r²SCAN predicts that AgF₂H [No. 194] (shear strain of +4.5% between the [11̄00] and [0001] directions) has an E(ε) − E(0) of 0.202 meV per atom and a shear component of the stress tensor of 0.107 GPa.
PBEsol gives ordered MgS₀.₄Te₀.₆ [No. 119] (shear strain of +1.8% between the [110] and [001] directions) an E(ε) − E(0) of 0.513 meV per atom and a shear component of the stress tensor of 0.322 GPa.
PET-OMat-S (machine-learned potential) predicts that HfNbC2 [R-3m] (+3% biaxial strain in the (11-20) plane, other dimensions held) has an E(ε) − E(0) of 38.53 meV per atom and a mean in-plane normal stress in the tension-positive convention of 16.25 GPa.
PBEsol gives Mg4SnSe2Te3 [R3m] (+2% biaxial strain in the (0001) plane) an E(ε) − E(0) of 5.584 meV per atom and a mean in-plane normal stress in the tension-positive convention of 1.769 GPa.